First-principles data

splitting of SiH3SiH2* into co-products SiH3* and SiH2* on the (0001) face of ruthenium by harmonic transition-state theory on RPBE//rev-vdW-DF2 -> log10 of the backward rate constant in s⁻¹ (300 °C, per site at unit coverages) 8.1
the reaction SiClOC(CH3)(CHC(CH3)(O))* → SiOC(CH3)(CHC(CH3)(O))* + Cl* on Ni/Si-terminated NiSi(111) by harmonic transition-state theory on optB88-vdW//rev-vdW-DF2 (remark: the same calculation in rev-vdW-DF2 missed its lab check on barriers; the surface itself rearranges) -> log10 of the backward rate constant in s⁻¹ (300 °C, per site at unit coverages) 1.9